Q: What does transition-state theory on r2SCAN+rVV10 give for the reaction O-Ni(C5H5)* + H2S → O-Ni(SH)* + CpH (co-reactant's ligand exchange; following O-H* + NiCp2 → O-Ni(C5H5)* + CpH; the grafted Ni is bonded to one O of the surface) on SiO2(101) surface (α-cristobalite) bearing 4.9 OH/nm² as single silanols (1.63 nm² surface cell) (remark: this method missed its lab check on barriers; a spin crossing wasn't calculated; the products lie above the transition state)?
A: The log10 of the rate of crossing the barrier in s⁻¹ (from the gas at 1 Torr, per free site, 100 °C) is -3.7, the log10 of the rate of crossing the barrier in s⁻¹ (from the gas at 1 Torr, per free site, 200 °C) is -2.7, the log10 of the rate of crossing the barrier in s⁻¹ (from the gas at 1 Torr, per free site, 300 °C) is -2.0, the log10 of the rate of crossing the barrier in s⁻¹ (from the gas at 1 Torr, per free site, 400 °C) is -1.5, the log10 of the rate constant of crossing the barrier in s⁻¹ (from the adsorbed state, 100 °C) is 0.9 and the log10 of the rate constant of crossing the barrier in s⁻¹ (from the adsorbed state, 200 °C) is 3.4.

Task: estimate the transition-state theory on HSE06-D3(BJ)//r2SCAN+rVV10 result for the etch step (*Si)(*SiH)2Si• + CF3I(g) → (*Si)(*SiH)2SiI + CF3(g) (the dangling bond taking I from CF3I) on Si(110) with a monolayer of H (one on each outermost Si atom) (1.25 nm² surface cell) (remark: this method missed its lab check on barriers; a barrierless path may exist; semilocal DFT tends to lower or remove radicals' barriers; the saddle may be that of another motion).
Answer: log10 of the rate of crossing the barrier in s⁻¹ (from the gas at 1 Torr, per free site, 250 °C) 3.6 and log10 of the rate of crossing the barrier in s⁻¹ (from the gas at 1 Torr, per free site, 600 °C) 2.8

Q: What does transition-state theory on HSE06-D3(BJ)//r2SCAN+rVV10 give for the etch step (*Ge)(*GeH)2Ge• + C2F6(g) → (*Ge)(*GeH)2GeF + CF3(CF2)(g) (the dangling bond taking F from C2F6) on Ge(110) with a monolayer of H (one on each outermost Ge atom) (1.36 nm² surface cell) (remark: this method missed its lab check on barriers; semilocal DFT tends to lower or remove radicals' barriers)?
A: The log10 of the rate of crossing the barrier in s⁻¹ (from the gas at 1 Torr, per free site, 25 °C) is -21.0, the log10 of the rate of crossing the barrier in s⁻¹ (from the gas at 1 Torr, per free site, 250 °C) is -11.0, the log10 of the rate of crossing the barrier in s⁻¹ (from the gas at 1 Torr, per free site, 600 °C) is -5.4, the log10 of the rate constant of crossing the barrier in s⁻¹ (from the adsorbed state, 25 °C) is -12.2 and the log10 of the rate constant of crossing the barrier in s⁻¹ (from the adsorbed state, 250 °C) is -1.4.